Within rev-vdW-DF2, the reaction Ru(CH2CHCHCH2)(CO)3(g) + 4/3 HCHO(g) → Ru(s) + 2 C2H2(g) + 13/3 CO(g) + 7/3 H2(g) (remark: this method missed its lab check, putting depositions too far uphill) is found to have an electronic reaction energy ΔEr of 7.56 eV, a reaction free energy at 200 °C with each gas at 1 bar of 2.51 eV, a reaction free energy at 300 °C with each gas at 1 bar of 1.62 eV and a reaction free energy at 400 °C with each gas at 1 bar of 0.72 eV.

the reaction Rh(MeCp)(chd)(g) + 24 H2O(g) → Rh(s) + 12 CO2(g) + 63/2 H2(g) (chd: 1,3-cyclohexadiene) was studied in r2SCAN+rVV10//rev-vdW-DF2 (remark: this method missed its lab check, putting depositions too far uphill), where its electronic reaction energy ΔEr equals 13.22 eV, its reaction free energy at 200 °C with each gas at 1 bar equals -1.72 eV, its reaction free energy at 300 °C with each gas at 1 bar equals -3.68 eV and its reaction free energy at 400 °C with each gas at 1 bar equals -5.73 eV.

the reaction Co(iPr-amd)2(g) + 2/3 Si3H8(g) → CoSi2(s) + 2 CH3CCH(g) + 4 CH3CN(g) + C2H4(g) + 23/3 H2(g) (iPr-amd: N,N'-diisopropylacetamidinate) was studied in optB88-vdW//rev-vdW-DF2 (remark: this method missed its lab check, putting depositions too far uphill), where its electronic reaction energy ΔEr equals 8.57 eV, its reaction free energy at 200 °C with each gas at 1 bar equals -2.14 eV, its reaction free energy at 300 °C with each gas at 1 bar equals -4.00 eV and its reaction free energy at 400 °C with each gas at 1 bar equals -5.86 eV.

Within rev-vdW-DF2, the reaction Ti(N(CH3)2)2Cl2(g) + 3 SiH2I2(g) → TiSi2(s) + 2 CH3NCH2(g) + SiCl2(g) + 4 H2(g) + 6 I(g) (remark: this method missed its lab check, putting depositions too far uphill) is found to have an electronic reaction energy ΔEr of 14.66 eV, a reaction free energy at 200 °C with each gas at 1 bar of 9.41 eV, a reaction free energy at 300 °C with each gas at 1 bar of 8.41 eV and a reaction free energy at 400 °C with each gas at 1 bar of 7.41 eV.

the reaction Ni(PF3)4(g) + 3/2 AlH(CH3)2(g) → NiAl(s) + 1/2 Al(CH3)3(g) + 4 PF3(g) + 3/2 CH4(g) was studied in r2SCAN+rVV10//rev-vdW-DF2 (remark: this method missed its lab check, putting depositions too far uphill), where its electronic reaction energy ΔEr equals -0.54 eV, its reaction free energy at 200 °C with each gas at 1 bar equals -2.87 eV, its reaction free energy at 300 °C with each gas at 1 bar equals -3.34 eV and its reaction free energy at 400 °C with each gas at 1 bar equals -3.79 eV.

the reaction consuming 4 IrCl(CO)₃(g) and 14 SiH₃Cl(g) and releasing 9 SiCl₂(g), 12 CO(g) and 21 H₂(g) per Ir₄Si₅(s) formed was studied in rev-vdW-DF2 (remark: this method missed its lab check, putting depositions too far uphill), where its electronic reaction energy ΔEr equals 9.72 eV, its reaction free energy at 200 °C with each gas at 1 bar equals -6.21 eV, its reaction free energy at 300 °C with each gas at 1 bar equals -9.16 eV and its reaction free energy at 400 °C with each gas at 1 bar equals -12.13 eV.

Within rev-vdW-DF2, the reaction 2 NiCp(NO)(g) + 2 SiHCl3(g) + H2(g) → Ni2Si(s) + SiCl4(g) + 2 CpH(g) + 2 NO(g) + 2 HCl(g) (remark: this method missed its lab check, putting depositions too far uphill) is found to have an electronic reaction energy ΔEr of 1.91 eV, a reaction free energy at 200 °C with each gas at 1 bar of 0.46 eV, a reaction free energy at 300 °C with each gas at 1 bar of 0.16 eV and a reaction free energy at 400 °C with each gas at 1 bar of -0.13 eV.

Within optB88-vdW//rev-vdW-DF2, the reaction MoF5(g) + 5/3 (CH3)2NNH2(g) → Mo(s) + 5/3 CH3NCH2(g) + 5/6 N2(g) + 5 HF(g) (remark: this method missed its lab check, putting depositions too far uphill) is found to have an electronic reaction energy ΔEr of 1.77 eV, a reaction free energy at 200 °C with each gas at 1 bar of -1.75 eV, a reaction free energy at 300 °C with each gas at 1 bar of -2.41 eV and a reaction free energy at 400 °C with each gas at 1 bar of -3.08 eV.

the reaction IrCl(CO)3(g) + 1/2 chd(g) → Ir(s) + 1/2 C6H6(g) + 3 CO(g) + HCl(g) (chd: 1,3-cyclohexadiene) was studied in r2SCAN+rVV10//rev-vdW-DF2 (remark: this method missed its lab check, putting depositions too far uphill), where its electronic reaction energy ΔEr equals 1.96 eV, its reaction free energy at 200 °C with each gas at 1 bar equals -0.19 eV, its reaction free energy at 300 °C with each gas at 1 bar equals -0.58 eV and its reaction free energy at 400 °C with each gas at 1 bar equals -0.98 eV.

Within r2SCAN+rVV10//rev-vdW-DF2, the reaction Mo(C₆H₆)₂(g) + 2 SiH₃N(CH₃)₂(g) → MoSi₂(s) + 2 C₆H₆(g) + 2 CH₃NCH₂(g) + 4 H₂(g), per Mo(C₆H₆)₂ consumed (remark: this method missed its lab check, putting depositions too far uphill) is found to have an electronic reaction energy ΔEr of -0.05 eV, a reaction free energy at 200 °C with each gas at 1 bar of -3.51 eV, a reaction free energy at 300 °C with each gas at 1 bar of -4.13 eV and a reaction free energy at 400 °C with each gas at 1 bar of -4.76 eV.

Within optB88-vdW//rev-vdW-DF2, the reaction Mo3Si(s) + MoO2Br2(g) → MoBr2(s) + SiO2(s) + 3 Mo(s) (remark: this method missed its lab check, putting depositions too far uphill) is found to have an electronic reaction energy ΔEr of -4.12 eV, a reaction free energy at 200 °C with each gas at 1 bar of -2.89 eV, a reaction free energy at 300 °C with each gas at 1 bar of -2.66 eV and a reaction free energy at 400 °C with each gas at 1 bar of -2.43 eV.

Within rev-vdW-DF2, the 1:1 reaction of gaseous Ni(PF₃)₄ and Si₂H₆ yielding solid NiSi₂ plus 4 PF₃ and 3 H₂ in the gas phase (remark: this method missed its lab check, putting depositions too far uphill) is found to have an electronic reaction energy ΔEr of 0.36 eV, a reaction free energy at 200 °C with each gas at 1 bar of -3.14 eV, a reaction free energy at 300 °C with each gas at 1 bar of -3.79 eV and a reaction free energy at 400 °C with each gas at 1 bar of -4.44 eV.

the reaction Al3Sc(s) + AlCl3(g) → ScCl3(s) + 4 Al(s) was studied in r2SCAN+rVV10//rev-vdW-DF2 (remark: this method missed its lab check, putting depositions too far uphill), where its electronic reaction energy ΔEr equals -2.06 eV, its reaction free energy at 200 °C with each gas at 1 bar equals -1.23 eV, its reaction free energy at 300 °C with each gas at 1 bar equals -1.07 eV and its reaction free energy at 400 °C with each gas at 1 bar equals -0.92 eV.

the reaction Sc(Me-amd)3(g) + 3 Al(CH3CH(CH2)CH3)3(g) → Al3Sc(s) + 9/2 CH3CH(CH3)CH3(g) + 9/2 CH3C(CH2)CH3(g) + 3 CH3CHNCH3(g) + 3 HCN(g) + 3/2 H2(g) (Me-amd: N,N'-dimethylacetamidinate) was studied in r2SCAN+rVV10//rev-vdW-DF2 (remark: this method missed its lab check, putting depositions too far uphill), where its electronic reaction energy ΔEr equals 8.94 eV, its reaction free energy at 200 °C with each gas at 1 bar equals -0.85 eV, its reaction free energy at 300 °C with each gas at 1 bar equals -2.68 eV and its reaction free energy at 400 °C with each gas at 1 bar equals -4.50 eV.

Within r2SCAN+rVV10//rev-vdW-DF2, the reaction 21 CuAl2(s) + Cu(hfac)2(g) → 4/3 Al2O3(s) + 10/3 Al4C3(s) + 4 AlF3(s) + 22 CuAl(s) + H2(g) (hfac: hexafluoroacetylacetonate) (remark: this method missed its lab check, putting depositions too far uphill) is found to have an electronic reaction energy ΔEr of -57.48 eV, a reaction free energy at 200 °C with each gas at 1 bar of -55.45 eV, a reaction free energy at 300 °C with each gas at 1 bar of -54.91 eV and a reaction free energy at 400 °C with each gas at 1 bar of -54.37 eV.

Within optB88-vdW//rev-vdW-DF2, the reaction 2 CoH(PF3)4(g) + 9 Al(CH3)3(g) + 7/2 H2(g) → Co2Al9(s) + 8 PF3(g) + 18 CH3(g) + 9 CH4(g) (remark: this method missed its lab check, putting depositions too far uphill) is found to have an electronic reaction energy ΔEr of 27.23 eV, a reaction free energy at 200 °C with each gas at 1 bar of 13.33 eV, a reaction free energy at 300 °C with each gas at 1 bar of 10.71 eV and a reaction free energy at 400 °C with each gas at 1 bar of 8.16 eV.

the reaction 3 Ir(acac)(CO)2(g) + 5 SiH4(g) → Ir3Si5(s) + 3 CH3C(O)CHCCH2(g) + 3/2 CO2(g) + 9/2 CO(g) + 10 H2(g) + 3/2 H2O(g) (acac: acetylacetonate) was studied in optB88-vdW//rev-vdW-DF2 (remark: this method missed its lab check, putting depositions too far uphill), where its electronic reaction energy ΔEr equals 2.99 eV, its reaction free energy at 200 °C with each gas at 1 bar equals -5.83 eV, its reaction free energy at 300 °C with each gas at 1 bar equals -7.47 eV and its reaction free energy at 400 °C with each gas at 1 bar equals -9.14 eV.

Within RPBE//rev-vdW-DF2, the reaction TiCl4(g) + 9/2 SiH3Cl(g) → TiSi(s) + 3/2 SiHCl3(g) + 2 SiCl2(g) + 6 H2(g) (remark: this method missed its lab check, putting depositions too far uphill) is found to have an electronic reaction energy ΔEr of 2.87 eV, a reaction free energy at 200 °C with each gas at 1 bar of 0.50 eV, a reaction free energy at 300 °C with each gas at 1 bar of 0.06 eV and a reaction free energy at 400 °C with each gas at 1 bar of -0.38 eV.

the reaction 2 Rh(acac)3(g) + 9 Al(N(CH3)2)3(g) + 15/2 H2(g) → Rh2Al9(s) + 6 CH3CHCH2(g) + 27 CH3NCH2(g) + 6 C2H4(g) + 12 H2O(g) (acac: acetylacetonate) was studied in RPBE//rev-vdW-DF2 (remark: this method missed its lab check, putting depositions too far uphill), where its electronic reaction energy ΔEr equals 19.58 eV, its reaction free energy at 200 °C with each gas at 1 bar equals -9.31 eV, its reaction free energy at 300 °C with each gas at 1 bar equals -14.90 eV and its reaction free energy at 400 °C with each gas at 1 bar equals -20.43 eV.

Within r2SCAN+rVV10//rev-vdW-DF2, the reaction Nb(CH3)3Cl2(g) + 6 SiH2I2(g) → NbSi2(s) + 3 SiI4(g) + SiCl2(g) + 9/2 H2(g) + 3 CH4(g) (remark: this method missed its lab check, putting depositions too far uphill) is found to have an electronic reaction energy ΔEr of -2.93 eV, a reaction free energy at 200 °C with each gas at 1 bar of -4.64 eV, a reaction free energy at 300 °C with each gas at 1 bar of -4.99 eV and a reaction free energy at 400 °C with each gas at 1 bar of -5.35 eV.

the reaction 3 Mo(C6H6)2(g) + 6 SiH2I2(g) → Mo3Si(s) + 6 C6H6(g) + SiI4(g) + 4 SiI2(g) + 6 H2(g) was studied in RPBE//rev-vdW-DF2 (remark: this method missed its lab check, putting depositions too far uphill), where its electronic reaction energy ΔEr equals -1.89 eV, its reaction free energy at 200 °C with each gas at 1 bar equals -7.41 eV, its reaction free energy at 300 °C with each gas at 1 bar equals -8.49 eV and its reaction free energy at 400 °C with each gas at 1 bar equals -9.57 eV.

the reaction Cu(dmap)2(g) + 2 Al(CH3CH(CH2)CH3)3(g) → CuAl2(s) + Hdmap(g) + CH3N(CH3)CH2C(CH3)O(g) + 6 CH3C(CH2)CH3(g) + 3 H2(g) (Hdmap: 1-dimethylamino-2-propanol, dmap: 1-dimethylamino-2-propoxide) was studied in rev-vdW-DF2 (remark: this method missed its lab check, putting depositions too far uphill), where its electronic reaction energy ΔEr equals 3.06 eV, its reaction free energy at 200 °C with each gas at 1 bar equals -3.82 eV, its reaction free energy at 300 °C with each gas at 1 bar equals -5.06 eV and its reaction free energy at 400 °C with each gas at 1 bar equals -6.30 eV.

the reaction Co(Me-amd)2(g) + SiH3CH3(g) → CoSi(s) + HMe-amd(g) + CH3NCNCH3(g) + C2H4(g) + 2 H2(g) (HMe-amd: N,N'-dimethylacetamidine, Me-amd: N,N'-dimethylacetamidinate) was studied in r2SCAN+rVV10//rev-vdW-DF2 (remark: this method missed its lab check, putting depositions too far uphill), where its electronic reaction energy ΔEr equals 0.46 eV, its reaction free energy at 200 °C with each gas at 1 bar equals -1.51 eV, its reaction free energy at 300 °C with each gas at 1 bar equals -1.88 eV and its reaction free energy at 400 °C with each gas at 1 bar equals -2.25 eV.

Within optB88-vdW//rev-vdW-DF2, the reaction 9 Mo(s) + Al(CH3)3(g) → Mo3Al(s) + 3 Mo2C(s) + 9/2 H2(g) (remark: this method missed its lab check, putting depositions too far uphill) is found to have an electronic reaction energy ΔEr of -1.21 eV, a reaction free energy at 200 °C with each gas at 1 bar of -3.47 eV, a reaction free energy at 300 °C with each gas at 1 bar of -3.77 eV and a reaction free energy at 400 °C with each gas at 1 bar of -4.08 eV.